First-principles data

GeN4SiZn2 (P21, No. 4); r²SCAN; lattice thermal conductivity in its best direction at 300 K by the Boltzmann equation in r2SCAN: 53.13 W/(m K)
Mg2GaSbN4 (I-4), temperature: 300; r²SCAN; lattice thermal conductivity in its best direction at 300 K by the Boltzmann equation in r2SCAN: 58.91 W/(m K); mean lattice thermal conductivity with one isotope of each element at 300 K by the Boltzmann equation in r2SCAN: 57.35 W/(m K); share of the heat-carrying phonons' scattering that is by four-phonon collisions at 300 K by the Boltzmann equation in r2SCAN: 2.2 %; free path beyond which half of the heat is carried at 300 K by the Boltzmann equation in r2SCAN: 287.4 nm; lattice thermal conductivity along a at 300 K by the Boltzmann equation in r2SCAN: 53.36 W/(m K); lattice thermal conductivity along b at 300 K by the Boltzmann equation in r2SCAN: 53.36 W/(m K)